Calculated properties

Within PBEsol, the band of the O-C stretch of CH3 bonded to O (mixed with the rock of CH3 bonded to O; the higher in wavenumber of 2 such; one mode per cell) at the reacting site after the step O-H* + Hf(OMe)4 → O-Hf(OMe)3* + MeOH on hydroxylated monoclinic HfO2(-111), with 2.3 terminal OH and 2.3 bridging OH per nm² (1.3 nm² cell) (remark: such values missed their lab check in r2SCAN+rVV10; the product may have lower forms) is found to have a ν̃_harm of 1202 1/cm.
Within r²SCAN, C on O's site next to interstitial F in α-quartz SiO2 (space group P3221) (charge -1, atom: C with 1 F at 1.46 Å and 2 Si at 1.74 Å, part of the defect) is found to have a ground-state Bader charge of C of -1.45 e.
Within r²SCAN, an In atom (bonded to 5 O; 2.52 Å from the defect) at interstitial H (charge -1; as H on metal; nearest metals Ga at 1.5 Å, Ga at 2.5 Å, In at 2.5 Å, Ga at 3.0 Å and Ga at 3.2 Å) in a-In-Ga-O (cation ratio In:Ga = 1:5) (remark: such values missed their lab check, which had only other elements; a learned potential made the glass; usually not the lowest form at this charge; includes a lasting rearrangement of the glass) is found to have a C_Q (e²qQ/h) of ¹¹⁵In of -129 MHz and a quadrupole asymmetry parameter η of 0.69.
the surface dissociation step SiClN(CH3)2* + * → SiN(CH3)2* + Cl* on Ni/Si-terminated NiSi(111) was studied in harmonic transition-state theory on r²SCAN+rVV10//rev-vdW-DF2 (remark: the same calculation in rev-vdW-DF2 missed its lab check on barriers; the surface itself rearranges), where its log₁₀ of the forward rate constant k_f (s⁻¹) at 200 °C equals 6.2, its log₁₀ of the forward rate constant k_f (s⁻¹) at 300 °C equals 7.4 and its log₁₀ of the forward rate constant k_f (s⁻¹) at 400 °C equals 8.2.
the B-doped Σ3 (111)[1-10] coherent twin grain boundary of fcc Ir (interstitial, 5.21 solute atoms per nm²) was studied in PBEsol + Landauer transport (remark: the same calculation in r2SCAN missed its lab check on pure metals' clean boundaries; the solute hardly binds there; the solute's site lies off the boundary plane; may not be converged), where its additional specific resistance due to the solute equals 0.129 fΩ m², its specific resistance equals 0.226 fΩ m², its electron reflection coefficient R (mean) equals 30.2 % and its Landauer conductance per unit area equals 1.337 ×10¹⁵ S/m².
A Ga atom (bonded to 4 O; 3.94 Å from the defect) at an O vacancy holding one H (charge +1; as H on metal; the missing O was bonded to 1 Ga and 3 Zn; nearest metals Ga at 1.9 Å, Zn at 2.1 Å, Zn at 2.7 Å, Zn at 3.3 Å and Zn at 3.4 Å) in amorphous InGaZnO4 with a low mass density of 5.53 g cm⁻³ was studied in r²SCAN (remark: such values missed their lab check; a learned potential made the glass), where its gallium-71 quadrupolar coupling C_Q equals 17.5 MHz and its quadrupole asymmetry parameter η equals 0.61.
Within r²SCAN+rVV10, the reaction Si-F + HCl → Si-Cl + HF of one molecule with one Si-F bond in FSG (SiOF) with 7 at.% F (modeled as Si36F8O68) (at one 1.58 Å bond picked for a low product, with the attacked Si bonded to 1 F and 3 O, and the leaving F to 1 Si, in the product) (remark: the glass is a bond-switching model) is found to have a Bader charge on Si at the site of attack of 3.21 e and a net Bader charge on the reacting molecule's Cl of -0.75 e.
Within LAK on r²SCAN geometries, an O atom (bonded to 2 Ga and 1 Zn; 3.52 Å from the defect) at interstitial H (charge -1; as a hydroxyl; nearest metals Ga at 2.3 Å, Zn at 2.4 Å, Ga at 2.5 Å, Ga at 2.6 Å and Ga at 2.7 Å) in a-Ga-Zn-O (cation ratio Ga:Zn = 5:1) (remark: such values missed their lab check; a learned potential made the glass; metals trap two of the electrons, and in HSE06 such forms are almost never as stable as charge +1; includes a lasting rearrangement of the glass) is found to have a nuclear quadrupole coupling constant C_Q of ¹⁷O of 4.12 MHz.
polar orthorhombic (Pca21) ZrO2 with Ca on 3.12% of the cation sites and compensating vacancies on 1.56% of the O sites ((001) film at -2% biaxial strain, one quasi-random Zr31CaO63 cell, uniform polarization reversal through the tetragonal structure) was studied in HSE06 on r²SCAN+rVV10 geometries (remark: not checked against measurements), where its ferroelectric switching energy barrier equals 32.4 meV per formula unit.
NH-precovered Mo(110) (7.1 NH per nm²) with adsorbed MoO2Br2 (1.12 nm² cell) was studied in rev-vdW-DF2 (remark: the layer rearranges into a higher form than its reference, and a lower one may exist; the layer has a lower arrangement that the search missed; the search may have missed a lower arrangement of the layer), where its net Bader charge of the adsorbate equals -2.28 e, its ΔΦ (after minus before adsorption) equals 0.94 eV and its ω_max of the adsorbate (harmonic) equals 488 1/cm.
Within r²SCAN+rVV10, TiI4 on clean Co(0001) (coverage 1.19 per nm², intact) (remark: this method missed its lab check; partly dissociated, with a bond stretched by over 18%) is found to have an E_slab+ads − E_slab − E_ads,free of -4.86 eV.
An In atom (bonded to 5 O; 3.77 Å from the defect) at an O vacancy holding one H (charge +1; as H on metal; the missing O was bonded to 1 Ga and 3 Zn; nearest metals Zn at 1.7 Å, Zn at 1.9 Å, Zn at 2.1 Å, Ga at 2.7 Å and In at 3.5 Å) in amorphous oxide with a metal composition of In:Ga:Zn = 1:2:1 was studied in HSE06 on r²SCAN geometries (remark: such values missed their lab check, which had only other elements; a learned potential made the glass), where its C_Q (e²qQ/h) of ¹¹⁵In equals -129 MHz.
Within r²SCAN-D4/SMD//B3LYP-D4 with no outer waters, the aqueous equilibrium [Zn(H2O)6]²⁺ + C3H6NO2⁻ ⇌ [Zn(C3H6NO2)(H2O)4]⁺ + 2 H2O (ligand, in any protonation state: L-alaninate) (remark: the same calculation in ωB97M-V/SMD missed its lab check; the method's mean absolute error on like measurements is 8.8 log units) is found to have a common logarithm of the equilibrium binding constant at 25 °C of 12.8.
Be-substituted wurtzite Zn0.67Mg0.33O (8.33% cation-site substitution) (stress-free, one quasi-random Zn28Mg16Be4O48 cell, single domain) was studied in r²SCAN (remark: the same calculation in r2SCAN+rVV10 missed its lab check), where its piezoelectric charge constant d33 equals 13.4 pm/V, its piezoelectric charge constant d31 equals -6.1 pm/V, its piezoelectric charge constant d15 equals -8.8 pm/V and its thin-film piezoelectric coefficient d33,f along c, substrate-clamped equals 6.98 pm/V.
Within LAK on r²SCAN geometries, an O atom (bonded to 3 In at 2.06 to 2.17 Å) in amorphous-phase In2O3 (defect-free, quenched sample 3) (remark: such values missed their lab check; a learned potential made the glass) is found to have a nuclear quadrupole coupling constant C_Q of ¹⁷O of 2.30 MHz.
The reaction Hf(NMe2)4 → Hf(NMe2)3* + NMe2* (Hf(NMe2)4 = tetrakis(dimethylamido)hafnium) at a full inhibitor layer of methanethiol (bound by MeSH → CH3S* + ½ H2; 6.3 per nm²) on clean (0001) surface of ruthenium (1.57 nm² cell) was studied in r²SCAN+rVV10 (remark: an unconfirmed saddle; the inhibitors move aside, over an unknown barrier), where its reacting Hf-N distance at the transition state equals 2.55 Å and its reacting N-Ru distance at the transition state equals 2.30 Å.
A Pd substitutional on Zr in monoclinic ZrO2 (space group P21/c) was studied in r²SCAN with HSE06 band edges (remark: less sure for a partly filled d or f shell; the host's gap may be too narrow), where its ε(2-/3-) − E_v equals 4.23 eV and its E_c − ε(2-/3-) equals 0.97 eV.
Within ωB97M-V//ωB97X-D3(BJ), the gas-phase dissociation SnMe3(NHMe)⁺ → SnMe3⁺ + NHMe (remark: not checked against measurements) is found to have a dissociation energy D_0 of 1.82 eV.
Within HSE06, In-substituted wurtzite Ga0.75Sc0.25N (8.33% cation-site substitution) (stress-free, one quasi-random Ga32Sc12In4N48 cell) (remark: not checked against measurements) is found to have an a-axis length of 3.301 Å and a lattice constant c of 5.247 Å.
Within r²SCAN+rVV10, a Ba substitutional on B in h-BN (space group P63/mmc) (remark: this charge state isn't settled) is found to have a nearest-neighbour Ba–N distance, charge state +1 of 2.55 Å and an off-centre displacement of the Ba atom at charge +1 of 1.39 Å.
interstitial H in amorphous In-Ga-Zn oxide (In:Ga:Zn = 1:3:2) (mean over O sites bonded to 2 Ga + 1 Zn) was studied in r²SCAN (remark: a learned potential made the glass; not checked against measurements), where its relative energy with respect to the average oxygen site, charge +1 equals 0.05 eV.
Within r²SCAN, N at an interstitial site in MoAl5 (space group R-3c) (remark: not checked against measurements) is found to have a ΔE_f relative to the most stable N site (Al-rich limit set by E_f = 0 for a native defect) of 0.00 eV, a ΔE_f relative to the most stable N site (Mo-rich limit set by E_f = 0 for a native defect) of 0.00 eV and a ΔE_f relative to the most stable N site (midpoint chemical potentials) of 0.00 eV.
the surface reaction cyclo[CH(SiH3)CHCHCHCH](ads) → cyclo[CH(SiH2)CHCHCHCH](ads) + H(ads) on tetragonal MoSi2(112) (Si termination) was studied in r²SCAN+rVV10//rev-vdW-DF2 (remark: the same calculation in rev-vdW-DF2 missed its lab check), where its activation energy from the adsorbed reactant equals 1.17 eV and its transition-state energy relative to the gas-phase reactant equals -0.63 eV.
A Ga atom (bonded to 4 O; 3.78 Å from the defect) (the higher in coupling of 2 such) at an O vacancy (charge 0; the missing O was bonded to 3 Ga; nearest metals Ga at 1.4 Å, Ga at 1.6 Å, Ga at 2.3 Å, Zn at 3.2 Å and Ga at 3.3 Å) in a-Ga-Zn-O (cation ratio Ga:Zn = 2:1) was studied in HSE06 on r²SCAN geometries (remark: such values missed their lab check; a learned potential made the glass), where its gallium-71 quadrupolar coupling C_Q equals 21.9 MHz.